Hg3AsSe4Br [P63mc] by HSE06+D3 -> net magnetization 0.00 μB/atom
NdAlH6 [R-3m] by HSE06 hybrid DFT (remark: 4f levels left out) -> calculated bandgap energy 3.01 eV
spinel CdCr2Se4 [No. 227] by r²SCAN+rVV10 -> conduction-band-edge exchange splitting ΔEex 0.03 eV
monoclinic Rh2IrO6 [No. 14] by r2SCAN meta-GGA (remark: the magnetic order is undecided) -> maximum atomic magnetic moment μ_max 0.20 Bohr magnetons, magnetisation μ0M 0.09 T, abs((N_↑ − N_↓)/(N_↑ + N_↓)) at EF 14 %, ferromagnetic stabilization energy relative to the lowest competing magnetic order 3 meV per magnetic atom
hexagonal MgFe6Ge6 [No. 191] by r2SCAN meta-GGA -> theoretical density 7.34 g/cm³, energy above the convex hull of competing phases 25 meV per atom, energy of cohesion 4.14 eV/atom, DOS(EF) 0.24 per eV per atom; vs experiment: density 7.3 g/cm³
tetragonal Ra9Pr4W11O48 [No. 81] by r2SCAN meta-GGA (remark: 4f moments left out) -> net magnetization 0.00 μB/atom
monoclinic Mg3SnI4 [No. 11] by HSE06 hybrid DFT -> calculated minimum direct band gap 0.69 eV
tetragonal LiFePO4 [No. 85] by r²SCAN+U+rVV10 -> ΔEf -2.21 eV/atom; vs experiment: LiFePO4 (triphylite, Pnma): formation enthalpy -1616 kJ/mol, or -2.393 eV/atom (298 K)